DFT results

Calculations on Al3In3SbP2As3 (P31m, no. 157) with DFT (PBE) yield a conduction-band effective mass of 0.08 m₀. Calculations on AgAuNa6O4 (Cmmm, no. 65) with WC yield a conduction-band effective mass of 0.91 m₀. With LAK, we obtain for rhombohedral LaGaO3 (R-3c, no. 167) a conduction-band effective mass of 0.50 m₀. Calculations on Cd4TeSSe2 (Cm) with DFT (PBE) (remark: doubtful: the gap is so narrow that the bands may be inverted) yield a conduction-band effective mass of 0.06 m₀. Calculations on ordered Cd0.2Zn0.8Te0.5S0.1Se0.4 (Pm, no. 6) with DFT (PBE) yield a conduction-band effective mass of 0.10 m₀. Calculations on Nb5TaO15 (P1, no. 1) with DFT (r2SCAN) (remark: doubtful) yield a conduction-band effective mass of 2.09 m₀. With DFT (PBEsol), we obtain for BeGeAsP (I212121, no. 24) a conduction-band effective mass of 0.34 m₀. With DFT (PBE), we obtain for WTeO6 (P21, no. 4) a conduction-band effective mass of 0.67 m₀. Calculations on a 2D form of B2CSe (R3m, no. 160) (3L) with rev-vdW-DF2 (remark: doubtful: the gap is so narrow that the bands may be inverted) yield a conduction-band effective mass of 1.00 m₀. Calculations on high-temperature tetragonal niobium oxide phosphate with WC yield a conduction-band effective mass of 1.82 m₀. Calculations on NaLiTaNbO6 (R3) with LAK yield a conduction-band effective mass of 1.29 m₀. With rVV10, we obtain for ordered GaTe0.5Se0.25S0.25 (Cm, no. 8) a conduction-band effective mass of 0.12 m₀. Calculations on VScCa2O6 (I4/m, no. 87) with LAK yield a conduction-band effective mass of 1.16 m₀. Calculations on a 2D form of ordered W0.5Mo0.5Te2 (C2/m, no. 12) (2L) with DFT (LDA) (remark: doubtful) yield a conduction-band effective mass of 0.72 m₀. With PBE+D3(BJ), we obtain for 1T-hafnium(IV) selenide (P-3m1, no. 164) (remark: doubtful: the gap is so narrow that the bands may be inverted) a conduction-band effective mass of 0.40 m₀. With GLLB-SC, we obtain for BaSeS (Cc, no. 9) a conduction-band effective mass of 0.29 m₀.